Q: What does LAK give for L12 ScRh<sub>3</sub>?
A: The net magnetic moment μ is 0.00 μB per atom.

Q: What does r²SCAN+D3 give for triclinic NaYbP<sub>2</sub>S<sub>6</sub> in P-1?
A: The net magnetic moment μ is 0.10 μB per atom.